{"compound": "Si(100)-(2×1), with one H on each dimer atom", "system": "gain peak (mostly the Si-H stretch of SiH bonded to three Si) in the infrared difference spectrum (after less before, reacting groups only, field normal to the surface, 20 cm-1 line width) of the step Si-H* + HfBr4 → Si-HfBr3* + HBr, 1.2 nm² cell", "method": "r2SCAN+rVV10", "remark": "not checked against measurements; this method's intensities are noisy on Si and Ge, and weak ones by twofold or more; the product may have lower forms", "per-cell gain in infrared absorption intensity, given as that of one equally tall line [km/mol]": 5.9}
{"compound": "bare α-quartz SiO2(0001), closed by siloxane bridges", "system": "gain peak (mostly the umbrella of CH3 bonded to C) in the infrared difference spectrum (after less before, reacting groups only, field normal to the surface, 20 cm-1 line width) of the step Hf(NEtMe)4 → Hf(NEtMe)3* + NEtMe*, 1.4 nm² cell", "method": "r2SCAN+rVV10", "remark": "not checked against measurements; the product may have lower forms", "per-cell gain in infrared absorption intensity, given as that of one equally tall line [km/mol]": 21}